DFT results

RhAgTe4 (P2/m) by optB86b-vdW → theoretical band gap 0.00 eV
LiZrCu3Au (R3m) by MACE-MPA-0 (machine-learned potential) (remark: doubtful: the cell and its end members may not have kept one structure) → energy of mixing from LiZrCu4 and LiZrAu4 in the F-43m structure -51.43 meV/atom
NbW2MoB4 (Amm2), v(B)^{0} (site 1 of 3), supercell of 24 atoms by r2SCAN → largest shift of a host atom 0.032 Å
Au8In (C2/m) by PBEsol → lattice constant a 9.565 Å, lattice constant b 8.694 Å, lattice constant c 4.183 Å, density 17.92 g/cm³, mean distance to the nearest neighbour 2.869 Å, β of the conventional cell 115.7 °
MgTaRh2 (I4/mmm) by PBEsol → lowest optical phonon at the zone centre (negative if imaginary) 131.8 cm⁻¹
Au4Ag3Sn2 (1 0 0) (C2/m), 8.7 Å thick by MACE-MPA-0 (machine-learned potential) → surface energy 0.58 J/m2
SnSSe (C2/m), isolated sheet, 1-layer-thick film by r2SCAN+D3(BJ)-ATM → cleavage energy 0.23 J/m2
In5Ga3Se4S4 (P3m1), neutral Ga vacancy (site 2 of 3), 48-atom cell by r2SCAN+D3(BJ) (remark: doubtful: the moment doesn't fit the electron count, so bands are partly filled on this k-mesh) → net spin moment of the cell 0.877 μB, largest spin moment on one atom 0.083 μB
Sr2Ca2Mg (1 1 0) (I4/mmm), 14.7 Å thick by r2SCAN → mean distance to the nearest neighbour 3.638 Å, distance between the film's outermost nuclei 12.01 Å, shortest distance between two atoms 3.487 Å
La3Pt2In3 (10-10) (P-62m), 20.2 Å thick by HSE06 → theoretical band gap 0.00 eV
vysotskite (palladium sulfide) (P42/m), Mo(Pd) (site 3 of 3), site fraction 1/16 by BLYP (remark: doubtful: the moment doesn't fit the electron count, so bands are partly filled on this k-mesh) → net spin moment of the cell 3.545 μB, largest spin moment on one atom 2.458 μB
GaAl2P2Sb (I-4m2) by r2SCAN+SOC → electron effective mass 0.35 m_e
IrCuAl2 (Cmme) by PBEsol → density of states within about 0.4 eV of the Fermi level 0.088 states/eV per atom
cadmium silicon phosphide (I-42d), B(Si), dopant: B, 25% by LDA → theoretical widest gap near the Fermi level 1.066 eV, theoretical gap between filled and empty levels 0.000 eV [measured: undoped CdSiP2 (chalcopyrite, I-42d): band gap 2.1 eV (300 K)]
RhBiS (P213) by HSE06 → lattice constant a 6.135 Å, density 9.892 g/cm³, mean distance to the nearest neighbour 2.500 Å, mean distance from Bi to its 4 nearest neighbours 2.649 Å [measured: a = 6.138 Å (pyrite-type derivative, 298 K), density 9.88 g/cm³ (pyrite-type derivative, 298 K, X-ray density)]
HfPtNiZn (I-4m2), (100) surface, 9.9 Å film by mBEEF → density of states within about 0.2 eV of the Fermi level 0.632 states/eV per atom
TiV (0 0 1) (P4/nmm), 19.3 Å thick by HSE06 → theoretical band gap 0.00 eV
In2Al3Sb5 (I-4m2) by HISS (remark: doubtful) → electron effective mass 0.09 m_e
CuInSn2 (1 1 0) (P4/mmm), 11.3 Å thick by PBEsol → work function 4.15 eV
Ga2GeO5 (Pnnm) by PBEsol+D3(BJ) → theoretical band gap 2.52 eV
SrAg5In (I-4m2), (100) surface, 10.8 Å film by BEEF-vdW → work function 4.16 eV
TaNb2Mo3 (Amm2) by WC → density of states within about 0.2 eV of the Fermi level 0.655 states/eV per atom
La3Fe2B2N3 (I4/mmm) by r2SCAN → magnetic moment 0.30 μB/atom
HfRuCoAl (F-43m), Ga(Al), site fraction 1/8 by PBEsol → density of states within about 0.4 eV of the Fermi level 0.240 states/eV per atom